Simulation summary

At the r2SCAN+rVV10 level, the (100) surface of Ba3SrTi4O12 (I4mm) shows a surface formation energy of 1.5 J m⁻². At the r2SCAN+rVV10 level, the (10-13) surface of Bi4GeSe7 (P-3m1) shows a surface formation energy of 0.5 J m⁻².